{"compound": "orthorhombic Cs2RbScBr6", "space_group": "Pmmn, no. 59", "method": "r2SCAN+rVV10", "distance between the nearest scandium and bromine atoms [Å]": 2.63, "distance between the nearest rubidium and bromine atoms [Å]": 3.23, "distance between the nearest cesium and bromine atoms [Å]": 3.67}